First-principles data

PBEsol + harmonic transition-state theory on rescaled r2SCAN geometries and vibrations predicts that O migration by the interstitial mechanism in AuAl2 in Fm-3m (under 1 bar of O2, as if the solution stayed dilute and no compound formed) (remark: not checked against measurements; beyond the dilute limit, so only a formal value) has a log10 of the permeability in atoms/(m s) (100 °C) of 38.0, a log10 of the permeability in atoms/(m s) (400 °C) of 29.1 and a log10 of the permeability in atoms/(m s) (800 °C) of 25.0.

r2SCAN + harmonic transition-state theory predicts that P diffusing interstitially in nickel monosilicide in Pnma (P on the Ni site with that atom kicked out in the ground state, along the fastest diffusion direction, [010], PH$_{3}$ and H$_{2}$ at 1 bar each, assuming a dilute solution and no compound formation) (remark: not checked against measurements; one saddle of the network is mostly a move of host atoms, with an assumed prefactor; reaching this path from the most stable site may cost more) has a log10 of the permeability in atoms/(m s) (100 °C) of -36.0, a log10 of the permeability in atoms/(m s) (400 °C) of -9.9 and a log10 of the permeability in atoms/(m s) (800 °C) of 2.4.

r2SCAN+rVV10 + harmonic transition-state theory on rescaled r2SCAN geometries and vibrations gives N migration by the interstitial mechanism in Mo in Im-3m (under 1 bar of N2, as if the solution stayed dilute and no compound formed) (remark: the same calculation in r2SCAN missed its lab check on diffusivities) a log10 of the permeability in atoms/(m s) (100 °C) of 0.2, a log10 of the permeability in atoms/(m s) (400 °C) of 8.1 and a log10 of the permeability in atoms/(m s) (800 °C) of 11.9.

RPBE + harmonic transition-state theory on rescaled r2SCAN geometries and vibrations predicts that B migration by the interstitial mechanism in Cu in Fm-3m (under 1 bar each of B2H6 and H2, as if the solution stayed dilute and no compound formed) (remark: the same calculation in r2SCAN missed its lab check on diffusivities) has a log10 of the permeability in atoms/(m s) (100 °C) of -4.4, a log10 of the permeability in atoms/(m s) (400 °C) of 10.2 and a log10 of the permeability in atoms/(m s) (800 °C) of 17.1.

r2SCAN+rVV10 + harmonic transition-state theory on rescaled r2SCAN geometries and vibrations gives H diffusing interstitially in copper dialuminide in I4/mcm (without tunneling correction, parallel to [001] (fastest direction), H$_{2}$ pressure of 1 bar, dilute-solution approximation, ignoring compound precipitation) (remark: not checked against measurements; in at least one functional the barrier is too small to resolve; rough, as the barrier is comparable to kT) a log10 of the permeability in atoms/(m s) (100 °C) of 12.8, a log10 of the permeability in atoms/(m s) (400 °C) of 15.3 and a log10 of the permeability in atoms/(m s) (800 °C) of 16.5.

r2SCAN + harmonic transition-state theory gives F diffusing interstitially in dinickel silicide in Pnma (fastest diffusion direction [010], 1 bar F$_{2}$, dilute limit assumed, compound formation neglected) (remark: not checked against measurements) a log10 of the permeability in atoms/(m s) (100 °C) of -1.8, a log10 of the permeability in atoms/(m s) (400 °C) of 6.8 and a log10 of the permeability in atoms/(m s) (800 °C) of 10.9.

r2SCAN + harmonic transition-state theory predicts that C diffusing interstitially in cobalt monosilicide in P2$_{1}$3 (in 1 bar CH$_{4}$ + 1 bar H$_{2}$, dilute limit assumed, compound phases excluded) (remark: not checked against measurements) has a log10 of the permeability in atoms/(m s) (100 °C) of -53.3, a log10 of the permeability in atoms/(m s) (400 °C) of -17.2 and a log10 of the permeability in atoms/(m s) (800 °C) of -0.2.

PBEsol + harmonic transition-state theory on rescaled r2SCAN geometries and vibrations predicts that H diffusing interstitially in molybdenum mononitride in Pnma (without tunneling correction, parallel to [010] (fastest direction), H$_{2}$ pressure of 1 bar, dilute-solution approximation, ignoring compound precipitation) (remark: not checked against measurements; the defect's cell may have distorted, which slightly raises its energy) has a log10 of the permeability in atoms/(m s) (100 °C) of -21.4, a log10 of the permeability in atoms/(m s) (400 °C) of -3.2 and a log10 of the permeability in atoms/(m s) (800 °C) of 5.2.

r2SCAN+rVV10 + harmonic transition-state theory on rescaled r2SCAN geometries and vibrations predicts that H diffusing interstitially in titanium disilicide in Cmcm (without tunneling correction, parallel to [100] (fastest direction), H$_{2}$ pressure of 1 bar, dilute-solution approximation, ignoring compound precipitation) (remark: not checked against measurements) has a log10 of the permeability in atoms/(m s) (100 °C) of 0.5, a log10 of the permeability in atoms/(m s) (400 °C) of 8.9 and a log10 of the permeability in atoms/(m s) (800 °C) of 12.8.

r2SCAN + harmonic transition-state theory gives H migration by the interstitial mechanism in RuSi in Pm-3m (no tunneling, under 1 bar of H2, as if the solution stayed dilute and no compound formed) (remark: not checked against measurements; rough, as the barrier is comparable to kT) a log10 of the permeability in atoms/(m s) (100 °C) of -8.7, a log10 of the permeability in atoms/(m s) (400 °C) of 3.9 and a log10 of the permeability in atoms/(m s) (800 °C) of 9.6.

r2SCAN+rVV10 + harmonic transition-state theory on rescaled r2SCAN geometries and vibrations gives N migration by the interstitial mechanism in V in Im-3m (under 1 bar of N2, as if the solution stayed dilute and no compound formed) (remark: the same calculation in r2SCAN missed its lab check on diffusivities; run without spin, though r2SCAN would give the crystal moments; beyond the dilute limit, so only a formal value) a log10 of the permeability in atoms/(m s) (100 °C) of 43.8, a log10 of the permeability in atoms/(m s) (400 °C) of 32.3 and a log10 of the permeability in atoms/(m s) (800 °C) of 27.1.

RPBE + harmonic transition-state theory on rescaled r2SCAN geometries and vibrations gives F diffusing interstitially in Al1 N2 Ti1 in I4$_{1}$/amd (kick-out configuration with F in place of N at the energy minimum, transport along the fastest axis [001], 1 bar F$_{2}$ atmosphere, hypothetical dilute solution with no compound forming) (remark: not checked against measurements; reaching this path from the most stable site may cost more) a log10 of the permeability in atoms/(m s) (100 °C) of -23.6, a log10 of the permeability in atoms/(m s) (400 °C) of -5.4 and a log10 of the permeability in atoms/(m s) (800 °C) of 3.3.

RPBE + harmonic transition-state theory on rescaled r2SCAN geometries and vibrations predicts that O diffusing interstitially in cobalt aluminide in Pm$\bar{3}$m (in 1 bar H$_{2}$O + 1 bar H$_{2}$, dilute limit assumed, compound phases excluded) (remark: not checked against measurements; run without spin, though r2SCAN would give the crystal moments; the barrier differs much at the rougher settings that chose the path) has a log10 of the permeability in atoms/(m s) (100 °C) of -18.2, a log10 of the permeability in atoms/(m s) (400 °C) of -1.0 and a log10 of the permeability in atoms/(m s) (800 °C) of 7.0.

PBEsol + harmonic transition-state theory on rescaled RPBE geometries and vibrations predicts that Cl diffusing interstitially in nickel in Fm$\bar{3}$m (FM, p(Cl$_{2}$) = 1 bar, dilute-solution approximation, compound formation neglected) (remark: not checked against measurements) has a log10 of the permeability in atoms/(m s) (100 °C) of -50.3, a log10 of the permeability in atoms/(m s) (400 °C) of -20.0 and a log10 of the permeability in atoms/(m s) (800 °C) of -5.9.

r2SCAN+rVV10 + harmonic transition-state theory on rescaled r2SCAN geometries and vibrations gives S diffusing interstitially in tungsten in Im$\bar{3}$m (in 1 bar H$_{2}$S + 1 bar H$_{2}$, dilute limit assumed, compound phases excluded) (remark: not checked against measurements; the barrier differs much at the rougher settings that chose the path) a log10 of the permeability in atoms/(m s) (100 °C) of -67.4, a log10 of the permeability in atoms/(m s) (400 °C) of -28.8 and a log10 of the permeability in atoms/(m s) (800 °C) of -10.8.

r2SCAN+rVV10 + harmonic transition-state theory on rescaled r2SCAN geometries and vibrations predicts that N diffusing interstitially in titanium trialuminide in I4/mmm (direction of maximum diffusivity, lying in (001), in 1 bar NH$_{3}$ + 1 bar H$_{2}$, extrapolated from the dilute limit ignoring compound formation) (remark: not checked against measurements; beyond the dilute limit, so only a formal value) has a log10 of the permeability in atoms/(m s) (100 °C) of 8.6, a log10 of the permeability in atoms/(m s) (400 °C) of 15.3 and a log10 of the permeability in atoms/(m s) (800 °C) of 18.7.

RPBE + harmonic transition-state theory on rescaled r2SCAN geometries and vibrations predicts that C diffusing interstitially in iridium in Fm$\bar{3}$m (in 1 bar CH$_{4}$ + 1 bar H$_{2}$, dilute limit assumed, compound phases excluded) (remark: the same calculation in r2SCAN missed its lab check on diffusivities) has a log10 of the permeability in atoms/(m s) (100 °C) of -40.2, a log10 of the permeability in atoms/(m s) (400 °C) of -9.9 and a log10 of the permeability in atoms/(m s) (800 °C) of 4.4.

r2SCAN + harmonic transition-state theory gives C diffusing interstitially in ruthenium in P6$_{3}$/mmc (CH$_{4}$/H$_{2}$ atmosphere with 1 bar of each gas, along the fastest direction [001], extrapolated from the dilute regime assuming no compound forms) (remark: this method missed its lab check on diffusivities) a log10 of the permeability in atoms/(m s) (100 °C) of -27.0, a log10 of the permeability in atoms/(m s) (400 °C) of -2.5 and a log10 of the permeability in atoms/(m s) (800 °C) of 9.1.

PBEsol + harmonic transition-state theory on rescaled r2SCAN geometries and vibrations gives S diffusing interstitially in palladium in Fm$\bar{3}$m (P_S$_{2}$ = 1 bar, hypothetical dilute solution with compound formation suppressed) (remark: not checked against measurements; run without spin, though r2SCAN would give the crystal moments) a log10 of the permeability in atoms/(m s) (800 °C) of 14.0.

PBEsol + harmonic transition-state theory on rescaled r2SCAN geometries and vibrations gives H diffusing interstitially in scandium trialuminide in Pm$\bar{3}$m (tunneling neglected, 1 bar H$_{2}$, assuming a dilute solution and no compound formation) (remark: not checked against measurements) a log10 of the permeability in atoms/(m s) (100 °C) of 9.1, a log10 of the permeability in atoms/(m s) (400 °C) of 13.6 and a log10 of the permeability in atoms/(m s) (800 °C) of 15.7.

r2SCAN + harmonic transition-state theory gives N migration by the interstitial mechanism in TiAl in P4/mmm (in the fastest direction, within the (001) plane, under 1 bar of N2, as if the solution stayed dilute and no compound formed) (remark: not checked against measurements; run without spin, though r2SCAN would give the crystal moments; reaching this path from the most stable site may cost more; beyond the dilute limit, so only a formal value) a log10 of the permeability in atoms/(m s) (100 °C) of 19.6, a log10 of the permeability in atoms/(m s) (400 °C) of 18.8 and a log10 of the permeability in atoms/(m s) (800 °C) of 18.5.

PBEsol + harmonic transition-state theory on rescaled r2SCAN geometries and vibrations predicts that H diffusing interstitially in iridium monosilicide in Pnma (without tunneling correction, parallel to [010] (fastest direction), H$_{2}$ pressure of 1 bar, dilute-solution approximation, ignoring compound precipitation) (remark: not checked against measurements) has a log10 of the permeability in atoms/(m s) (100 °C) of 7.3, a log10 of the permeability in atoms/(m s) (400 °C) of 12.6 and a log10 of the permeability in atoms/(m s) (800 °C) of 15.1.

r2SCAN+rVV10 + harmonic transition-state theory on rescaled r2SCAN geometries and vibrations gives N diffusing interstitially in niobium in Im$\bar{3}$m (in 1 bar NH$_{3}$ + 1 bar H$_{2}$, dilute limit assumed, compound phases excluded) (remark: the same calculation in r2SCAN missed its lab check on diffusivities; beyond the dilute limit, so only a formal value) a log10 of the permeability in atoms/(m s) (100 °C) of 35.0, a log10 of the permeability in atoms/(m s) (400 °C) of 30.0 and a log10 of the permeability in atoms/(m s) (800 °C) of 28.0.

RPBE + harmonic transition-state theory on rescaled r2SCAN geometries and vibrations gives B diffusing interstitially in trinickel aluminide in Pm$\bar{3}$m (in 1 bar B$_{2}$H$_{6}$ + 1 bar H$_{2}$, dilute limit assumed, compound phases excluded) (remark: not checked against measurements; run without spin, though r2SCAN would give the crystal moments; beyond the dilute limit, so only a formal value) a log10 of the permeability in atoms/(m s) (100 °C) of 9.0, a log10 of the permeability in atoms/(m s) (400 °C) of 17.5 and a log10 of the permeability in atoms/(m s) (800 °C) of 21.5.

RPBE + harmonic transition-state theory on rescaled r2SCAN geometries and vibrations gives H diffusing interstitially in hafnium in P6$_{3}$/mmc (tunneling neglected, fastest direction, almost isotropic, at 1 bar H$_{2}$, assuming a dilute solution and no compound formation) (remark: the same calculation in r2SCAN missed its lab check on activation energies; beyond the dilute limit, so only a formal value) a log10 of the permeability in atoms/(m s) (100 °C) of 16.0.

r2SCAN + harmonic transition-state theory predicts that C diffusing interstitially in tantalum in Im$\bar{3}$m (in 1 bar CH$_{4}$ + 1 bar H$_{2}$, dilute limit assumed, compound phases excluded) (remark: this method missed its lab check on diffusivities; beyond the dilute limit, so only a formal value) has a log10 of the permeability in atoms/(m s) (100 °C) of 11.0, a log10 of the permeability in atoms/(m s) (400 °C) of 18.5 and a log10 of the permeability in atoms/(m s) (800 °C) of 22.2.

PBEsol + harmonic transition-state theory on rescaled r2SCAN geometries and vibrations gives H diffusing interstitially in gold in Fm$\bar{3}$m (tunneling neglected, 1 bar H$_{2}$, assuming a dilute solution and no compound formation) (remark: the same calculation in r2SCAN missed its lab check on activation energies) a log10 of the permeability in atoms/(m s) (100 °C) of 8.8, a log10 of the permeability in atoms/(m s) (400 °C) of 13.5 and a log10 of the permeability in atoms/(m s) (800 °C) of 15.8.

RPBE + harmonic transition-state theory on rescaled r2SCAN geometries and vibrations gives H diffusing interstitially in C1 N1 Ti2 in I4$_{1}$/amd (without tunneling correction, parallel to [001] (fastest direction), H$_{2}$ pressure of 1 bar, dilute-solution approximation, ignoring compound precipitation) (remark: not checked against measurements) a log10 of the permeability in atoms/(m s) (100 °C) of -10.3, a log10 of the permeability in atoms/(m s) (400 °C) of 2.9 and a log10 of the permeability in atoms/(m s) (800 °C) of 9.0.

RPBE + harmonic transition-state theory on rescaled r2SCAN geometries and vibrations predicts that H diffusing interstitially in diniobium nitride in P$\bar{3}$1m (tunneling neglected, fastest direction, which lies in the (001) plane, at 1 bar H$_{2}$, assuming a dilute solution and no compound formation) (remark: not checked against measurements; reaching this path from the most stable site may cost more) has a log10 of the permeability in atoms/(m s) (100 °C) of 9.8, a log10 of the permeability in atoms/(m s) (400 °C) of 13.8 and a log10 of the permeability in atoms/(m s) (800 °C) of 15.6.

PBEsol + harmonic transition-state theory on rescaled r2SCAN geometries and vibrations gives F diffusing interstitially in Al3 Ru2 in I4/mmm (direction of maximum diffusivity, lying in (001), in 1 bar HF + 1 bar H$_{2}$, extrapolated from the dilute limit ignoring compound formation) (remark: not checked against measurements; the barrier differs much at the rougher settings that chose the path) a log10 of the permeability in atoms/(m s) (100 °C) of -24.8, a log10 of the permeability in atoms/(m s) (400 °C) of -5.9 and a log10 of the permeability in atoms/(m s) (800 °C) of 2.9.

r2SCAN+rVV10 + harmonic transition-state theory on rescaled r2SCAN geometries and vibrations gives F diffusing interstitially in titanium in P6$_{3}$/mmc (fastest diffusion direction, nearly isotropic, p(HF) = p(H$_{2}$) = 1 bar, assuming a dilute solution and no compound formation) (remark: not checked against measurements; beyond the dilute limit, so only a formal value) a log10 of the permeability in atoms/(m s) (100 °C) of 14.4, a log10 of the permeability in atoms/(m s) (400 °C) of 16.1 and a log10 of the permeability in atoms/(m s) (800 °C) of 17.1.

r2SCAN+rVV10 + harmonic transition-state theory on rescaled r2SCAN geometries and vibrations predicts that O migration by the interstitial mechanism in HfN in Fm-3m (under 1 bar each of H2O and H2, as if the solution stayed dilute and no compound formed) (remark: not checked against measurements) has a log10 of the permeability in atoms/(m s) (100 °C) of -32.5, a log10 of the permeability in atoms/(m s) (400 °C) of -8.8 and a log10 of the permeability in atoms/(m s) (800 °C) of 2.3.